| Compound | System | Method | Remark | Core-level W 4f7/2 binding energy (from the Fermi level, calibrated to one measured line) [eV] | Core-level W 4f7/2 binding-energy shift (relative to the substrate's own line) [eV] |
|---|---|---|---|---|---|
| clean W(110) | surface W atom (bonded to 10 W, and to Si of the adsorbate; level with the adsorbate-free surface's top heavy atom) beside intact adsorbed SiH2Cl2, adsorbate coverage of 0.88 per nm² | PBEsol ΔSCF on r2SCAN+rVV10 geometries | its lab check passed, but had no case like this; at best metastable, as a reacted form is lower | 31.22 | -0.17 |